DFT results

When Sc2InS (P6_3/mmc) is calculated with r2SCAN+rVV10, for its lowest face, the surface energy is 1.08 J/m2 and the WF is 3.43 eV.

We ran r2SCAN+rVV10, for its lowest face on Er3CuGeS7 (P6_3) (remark: 4f levels left out) and found that its surface energy is 0.85 J/m2 and its surface IP is 5.88 eV.

When ZrMoP (P-62m) is calculated with r2SCAN, for its lowest face, the surface energy is 2.25 J/m2 and the WF is 4.01 eV.

We ran r2SCAN, for its lowest face on Rb2Zn3GeAs4 (C222) and found that its surface energy is 0.27 J/m2 and its surface IP is 1.65 eV.

We ran r2SCAN+rVV10, for its lowest face on ErAgSb2 (P4/nmm) and found that its surface energy is 0.90 J/m2 and its WF is 4.61 eV.

When alpha-Sr2VO4 (I4/mmm) is calculated with r2SCAN+U, for its lowest face, the surface energy is 0.67 J/m2 and the surface IP is 2.17 eV.

When MgIr6Al5 (Immm) is calculated with r2SCAN, for its lowest face, the surface energy is 2.26 J/m2 and the WF is 4.90 eV.

When Sc2Mg (Cmcm) is calculated with r2SCAN+rVV10, for its lowest face, the surface energy is 1.02 J/m2 and the WF is 3.81 eV.

We ran r2SCAN+rVV10, for its lowest face on TlCu4Se3 (P4/mmm) and found that its surface energy is 0.37 J/m2 and its WF is 3.61 eV.

When TmCoSi (P4/nmm) is calculated with r2SCAN, for its lowest face, the surface energy is 0.85 J/m2 and the WF is 3.02 eV.

When Ho2CuSb4 (P-4m2) is calculated with r2SCAN+rVV10, for its lowest face, the surface energy is 0.88 J/m2 and the WF is 4.36 eV.

We ran r2SCAN, for its lowest face on HfCuGe (I4/mmm) and found that its surface energy is 1.55 J/m2 and its WF is 4.55 eV.